Calculated properties

## (100) Cs2TiClBr5 surface (I4mm, No. 107), 7.5 Å slab
HISS+SOC results
electron affinity: 4.08 eV

## Heusler GdPd2In
HISS results
net spin moment: 1.83 μB per atom

## (010) Y6CSe5 surface (C2/m, No. 12), 5.9 Å slab
DFT-LDA results
DOS within ~0.2 eV of EF: 0.680 states/eV per atom

## (11-20) Ga2Al2NP3 surface (P3m1, No. 156), 9.2 Å slab
DFT (PBEsol) results
electron affinity: 3.86 eV